DFT results

Q: What does r²SCAN give for Sr6AuN (C2/m)?
A: The lattice constant a is 7.336 Å, the lattice constant b is 12.64 Å, the lattice constant c is 7.165 Å, the density is 3.840 g/cm³, the mean distance to the nearest neighbour is 2.707 Å and the β of the conventional cell is 106.5 °.

Task: estimate the HSE result for ZrAgZn4 (F-43m).
Answer: calculated band gap 0.00 eV

Q: What does HSE give for CoB (cobalt monoboride) (Pnma) (under biaxial strain of -1.6% in the (001) plane)?
A: The energy relative to the unstrained cell is 7.008 meV/atom and the mean in-plane stress, positive in tension is -9.628 GPa.

Q: What does GGA-PBEsol give for FeNiPd7 (Fmm2)?
A: The energy of mixing from Fe2Pd7 and Ni2Pd7 in the Fmmm structure is -23.74 meV/atom, the Poisson's ratio (Hill average) is 0.336, the longitudinal speed of sound in a polycrystal is 5.144 km/s, the transverse speed of sound in a polycrystal is 2.555 km/s and the elastic Debye temperature is 355.4 K.

Q: What does TM give for ordered Sn0.4Ge0.2Si0.4 (R-3m) (remark: doubtful: it includes the strain energy of another functional's geometry)?
A: The formation energy is 0.15 eV per atom.

In the lab, CdSe (phase not stated) shows a band gap of 1.74 eV (bulk material).
Task: estimate the HSE result for CdSe (cadmium selenide) (P3121) (remark: doubtful: the cell's symmetry or starting geometry may have kept it from a lower structure).
Answer: calculated band gap 0.92 eV

Q: What does GGA-PBEsol give for SrBiO3 (R3)?
A: The highest zone-centre vibration of the computed cell is 563.0 cm⁻¹.

Q: What does GGA-PBEsol give for TiPd6In (P4/mmm)?
A: The density of states within about 0.2 eV of the Fermi level is 0.460 states/eV per atom, the shear modulus (Hill average) is 72.21 GPa, the Young's modulus (Hill average) is 191.9 GPa, the elastic constant C11 is 246.9 GPa, the elastic constant C12 is 162.5 GPa and the elastic constant C13 is 155.3 GPa.

Q: What does r²SCAN give for RbAg2RhF6 (R-3)?
A: The volume is 16.5 Å³ per atom.

Q: What does r²SCAN-L give for HgCdS2 (Cm)?
A: The volume is 26.2 Å³ per atom.

Q: What does TM give for ε-FeSi-type nickel monosilicide?
A: The density of states within about 0.2 eV of the Fermi level is 0.330 states/eV per atom.

Task: estimate the r²SCAN result for SrPdAg4 (P-6m2) ((10-10) in-plane biaxial strain of -3%, no out-of-plane cell relaxation).
Answer: density of states within about 0.2 eV of the Fermi level 0.271 states/eV per atom, energy relative to the unstrained cell 25.36 meV/atom and mean in-plane stress, positive in tension -7.046 GPa